DFT results

[r2SCAN+D3(BJ)] ordered TiSe1.5Te0.5 (space group P-6m2, no. 187), +2.4% uniaxial strain along [0001]: volume = 23.8 Å³ per atom
[LDA] Ta7Mo (space group I4/mmm, no. 139), +1% biaxial strain in the (001) plane: theoretical band gap = 0.00 eV
[EAM (force field)] Mo15Co (space group Pm-3m) (remark: without LO-TO splitting): highest zone-center phonon frequency = 292 cm⁻¹
[PBEsol] Cs2BaF4 (space group I4/mmm, no. 139) (remark: doubtful): hole mass (harmonic mean over directions) = 3.457 m_e
[r²SCAN] Ca2NiO4 (space group I4/mmm, no. 139), spins alternating (101) planes: density = 4.226 g/cm³, mean distance to the nearest neighbour = 1.993 Å
[MS2] In4NAs3 (space group Pmm2, no. 25): density of states within about 0.2 eV of the Fermi level = 0.038 states/eV per atom
[TPSS] ordered Hf0.25Zr0.75O2 (space group I-42m, no. 121), +1.5% biaxial strain in the (100) plane: median energy of the optical transitions = 8.101 eV, energy relative to the unstrained cell = 5.833 meV/atom, mean in-plane stress, positive in tension = 5.594 GPa
[OFR2] La2N3 (space group P-3m1, no. 164): volume = 16.7 Å³ per atom
[SevenNet-l3i5 (machine-learned potential)] BaOsF6 (space group R-3m, no. 166): shear modulus (Hill average) = 14.77 GPa, Young's modulus (Hill average) = 39.98 GPa, elastic constant C11 = 60.32 GPa, elastic constant C12 = 35.70 GPa, elastic constant C13 = 32.65 GPa, elastic constant C33 = 92.67 GPa
[PBEsol] Cs2CdSbH (space group P21/m, no. 11): formation energy = -0.33 eV per atom
[HSE06] V4MoGe3 (space group I4/mcm, no. 140): volume = 13.8 Å³ per atom
[r²SCAN] HfV3O6 (space group R-3), -2.4% biaxial strain in the (0001) plane, other dimensions held: mean in-plane stress, positive in tension = -9.495 GPa
[r²SCAN] Sr2OTe (space group P4/nmm, no. 129): elastic constant C13 = 15.88 GPa, elastic constant C33 = 89.35 GPa, elastic constant C44 = 17.00 GPa, Poisson's ratio (Hill average) = 0.327
[PBEsol] tetragonal YOF (space group P4/nmm) (remark: without LO-TO splitting): highest zone-center phonon frequency = 541 cm⁻¹
[LDA] InGeSb (space group R3m, no. 160): density of states within about 0.2 eV of the Fermi level = 0.406 states/eV per atom, mean Fermi velocity = 8.708 10⁵ m/s
[HSE06] rock-salt NpS (remark: doubtful: the cells may be in different spin or electronic states, so their differences needn't come from the stated change): density of states within about 0.2 eV of the Fermi level = 0.937 states/eV per atom, spin polarisation near the Fermi level = 51.32 %, largest spin moment on one atom = 3.490 μB [measured: ordered moment 0.9 μB (NaCl type, for Np)]
[PBEsol] PtNi2In (space group I-4m2): formation energy = -0.20 eV per atom
[HSE06] La2FeZnO6 (space group R-3) (remark: doubtful: the run may have ended in a false, metastable or unconverged electronic or spin state): largest spin moment on one atom = 2.124 μB
[DD-r2SCANH] LuZrNO2 (space group I212121, no. 24), at 8 GPa: theoretical smallest direct gap = 4.425 eV
[PBEsol] TiSiSe (space group P4/nmm) (remark: without LO-TO splitting): highest zone-center phonon frequency = 403 cm⁻¹
[LDA] C6H2Br4 (space group P21/c, no. 14): formation energy = 0.00 eV per atom
[r²SCAN] InS (space group Pnnm, no. 58): mean electron effective mass = 0.37 electron masses [measured: electron mass 0.4 m_e (orthorhombic)]
[r²SCAN] FePt2Zn (space group P4/mmm, no. 123): volume = 14.1 Å³ per atom
[HSE06] Gd2Zn2Cu (space group C2/m, no. 12): theoretical band gap = 0.00 eV
[MACE-MPA-0 (machine-learned potential)] Ni2Mn (space group P-3m1, no. 164) (remark: not the ground state): volume = 11.6 Å³ per atom
[HSE06] ordered SnHgS1.5Te0.5 (space group R3m, no. 160): theoretical smallest direct gap = 0.905 eV
[PET-OMat-S (machine-learned potential)] La2NiPtGa4Al8 (space group I4/mmm, no. 139): formation energy = -0.60 eV per atom
[HSE06] Fe6SiN2 (space group P-31m, no. 162), at 15 GPa: largest spin moment on one atom = 2.196 μB
[r²SCAN] Ga4B3As7 (space group R3m): volume = 18.8 Å³ per atom
[SevenNet-l3i5 (machine-learned potential)] TiTlBr6 (space group R-3, no. 148): volume = 36.1 Å³ per atom
[sX-LDA] CdAs2 (space group I4122), -1% biaxial strain in the (110) plane: onset of strong absorption (10 per μm) = 1.892 eV, reflectance at 589 nm = 43.74 %, refractive index at 589 nm = 4.746, extinction coefficient at 589 nm = 0.852, refractive index at 193 nm = 1.281, extinction coefficient at 193 nm = 2.254
[SOGGA] Sr4In2P (space group I41/amd, no. 141) (remark: doubtful: it includes the strain energy of another functional's geometry): formation energy = -0.46 eV per atom